Computed values

PBE+D3(BJ) run on GaIn3TeSe3 (space group P3m1), [0001] axis strained by +2%, remaining dimensions unchanged finished: mh* (harmonic average over directions) = 0.145 m₀, E_strained − E_unstrained = 1.131 meV atom⁻¹, uniaxial stress (tension positive) = 0.619 GPa
TASK run on GaAl2As3 (space group I-4m2), +1% uniaxial strain along [001] finished: mh* (harmonic average over directions) = 0.251 m₀
PBE+D3(BJ) run on MoW3Se8 (space group Imm2), -1.5% biaxial strain parallel to (010) finished: mh* (harmonic average over directions) = 0.968 m₀, E_strained − E_unstrained = 6.776 meV atom⁻¹, mean biaxial stress (tension positive) = -3.654 GPa
r2SCAN run on Ge11Si (space group Cm) finished: mh* (harmonic average over directions) = 0.069 m₀